surface reaction AlHF_ads → AlF_ads + H_ads on single-crystal Pt(111) by rev-vdW-DF2 (remark: the saddle is mainly another motion than the bond's breaking) → aluminum-hydrogen distance in the activated complex (bond being broken) 1.60 Å, magnitude of the imaginary vibrational wavenumber at the saddle point, slab kept rigid 109 1/cm, transition-state net Bader charge of the adsorbate 0.76 e, zero-point energy correction to the forward activation energy -0.02 eV